Calculated properties

Calculations on K2MgGeS4 in I-42m with vdW-DF2 yield a formation energy from the elements of -1.3 eV per atom.
With PBEsol, we obtain for NdTaSbO in P4/nmm a formation energy from the elements of -1.6 eV per atom.
With r2SCAN+D3(BJ), we obtain for B<sub>2</sub>AsP in Cm, monoclinic (remark: doubtful: it includes the strain energy of another functional's geometry) a formation energy from the elements of -0.3 eV per atom.
When SnSe2 (P-3m1) is measured, the formation enthalpy is -124.7 kJ/mol (298 K). With rVV10, we obtain for tin diselenide (SnSe<sub>2</sub>) in P6<sub>3</sub>/mmc, hexagonal a formation energy from the elements of -0.1 eV per atom.
Calculations on InBAl<sub>3</sub>Sb<sub>5</sub> in Imm2, orthorhombic with TM (remark: doubtful: it includes the strain energy of another functional's geometry) yield a formation energy from the elements of 0.2 eV per atom.
Calculations on MgPb2ZnSe4 in P-42m with LDA (remark: doubtful: it includes the strain energy of another functional's geometry) yield a formation energy from the elements of -0.5 eV per atom.
With r2SCAN+SOC, we obtain for ScPt2Zn in I4/mmm a formation energy from the elements of -1.0 eV per atom.
Calculations on intermetallic SrAgAl<sub>6</sub> in P4/mmm, tetragonal with PBEsol yield a formation energy from the elements of -0.2 eV per atom.
Calculations on RaSrSe2 in R-3m with PET-MAD-S 1.6 (machine-learned potential) yield a formation energy from the elements of -2.3 eV per atom.
Calculations on strontium indate (SrIn<sub>2</sub>O<sub>4</sub>) in Pnma, orthorhombic with PBEsol yield a formation energy from the elements of -2.0 eV per atom.
With mBEEF, we obtain for Sc2InTe in R3m a formation energy from the elements of -0.7 eV per atom.
Calculations on La<sub>4</sub>SeS<sub>3</sub>Cl<sub>4</sub> in Pm, monoclinic with r2SCAN yield a formation energy from the elements of -2.6 eV per atom.
With PBEsol, we obtain for yttrium niobate (YNbO<sub>4</sub>) in F-43m, cubic a formation energy from the elements of -3.0 eV per atom.
Calculations on SiMoO<sub>5</sub> in C2/c, monoclinic with r2SCAN yield a formation energy from the elements of -2.4 eV per atom.
With SCAN, we obtain for potassium copper carbide (KCuC<sub>2</sub>) in P4/mmm, tetragonal a formation energy from the elements of 0.2 eV per atom.
Calculations on FRbSe₂Sn in P2₁/m, monoclinic with PBEsol yield a formation energy from the elements of -1.3 eV per atom.
With HSE06, we obtain for ZnAu2Sn in Pm (remark: doubtful: it includes the strain energy of another functional's geometry) a formation energy from the elements of -0.1 eV per atom.
With SevenNet-l3i5 (machine-learned potential), we obtain for calcium lead oxide (Ca<sub>4</sub>PbO<sub>5</sub>) in I4/m, tetragonal a formation energy from the elements of -2.5 eV per atom.
With r2SCAN+D4, we obtain for InGaPAs in Pmm2, orthorhombic a formation energy from the elements of -0.4 eV per atom.
Calculations on Cu2ZnGeTe2S2 in Fmm2 with r2SCAN+SOC (remark: doubtful: it includes the strain energy of another functional's geometry) yield a formation energy from the elements of -0.3 eV per atom.
Measurements on CaTiSiO5 (titanite, P21/c) find a formation enthalpy of -2596.7 kJ/mol (298.15 K). With HSE06, we obtain for titanite (calcium titanium silicate) in C2/c, monoclinic a formation energy from the elements of -3.2 eV per atom.
Calculations on InGa<sub>5</sub>P<sub>3</sub>Bi<sub>3</sub> in P3m1, trigonal with WC (remark: doubtful: it includes the strain energy of another functional's geometry) yield a formation energy from the elements of 0.0 eV per atom.
Calculations on CaLa3Fe4C4 in I4mm with PBEsol yield a formation energy from the elements of -0.2 eV per atom.
With MACE-MPA-0 (machine-learned potential), we obtain for SrB<sub>2</sub>C<sub>2</sub> in P4/mbm, tetragonal a formation energy from the elements of -0.3 eV per atom.